When Sr3Cu2Si3 [Cmcm] is calculated with linear response in r2SCAN, the electron-phonon coupling λ is 0.41.

When O11SrTa4 [P6_322] is calculated with the Bethe-Salpeter equation (on r2SCAN's bands), the binding energy of the lowest singlet exciton by the Bethe-Salpeter equation is 0.685 eV, the height of the lowest singlet exciton above the lowest triplet is 82.1 meV, the best-polarised oscillator strength of the first bright exciton is 3.5 per nm³, the total oscillator strength of the first bright exciton is 1.15 per nm³, the separation of the lowest singlet from the first that isn't dark is 0.000 meV and the height of the first bright exciton above the lowest singlet is 62 meV.

When Mg2ZnSeS2 [Cmc21] is calculated with strained cells' levels (r2SCAN, without spin-orbit coupling), the electrons' deformation potential is 4.4 eV.

When GdMo2O8Tl [Pbcn] is calculated with HSE06, on the structure from r2SCAN+U, the electronic permittivity is 3.66.

When Sc3Te2Se2 [C2/m] is calculated with the Boltzmann equation for a metal (on r2SCAN's electron-phonon coupling, with PBEsol's spin-orbit correction), the mean free path of electrons at 300 K in r2SCAN, with any correction for spin-orbit coupling is 7.8 nm, the phonon-limited resistivity at 300 K is 40.32 μΩ cm, the resistivity at 300 K of a square wire 8 nm wide in r2SCAN, with any correction for spin-orbit coupling is 53.0 μΩ cm, the Drude lifetime of the electrons at 300 K in r2SCAN, with any correction for spin-orbit coupling is 14.8 fs, the ratio of the highest to the lowest resistivity by direction in r2SCAN, with any correction for spin-orbit coupling is 1.84 and the phonon-limited resistivity at 300 K along the best direction in r2SCAN, with any correction for spin-orbit coupling is 31.21 μΩ cm.

When the (100) surface of Ti2ZnAl [P4/mmm] is calculated with r2SCAN meta-GGA, the surface energy is 1.78 J/m².

When P2Rb4Se9 [C2/c] is calculated with strained cells' stresses (r2SCAN+rVV10), the longitudinal modulus, as AMSET was given it is 27 GPa.

We ran r2SCAN+rVV10 on OTi3Zn2 [P4_132] and found that its formation energy is -1.18 eV per atom.